gaseous MoO(NMe2)⁺, cation of: (dimethylamido)oxomolybdenum / ωB97M-V//ωB97X-D3(BJ) / ground-state spin multiplicity 3
gaseous IrOBr2⁻, anion of: dibromooxoiridium / ωB97M-V//ωB97X-D3(BJ) / ground-state spin multiplicity 3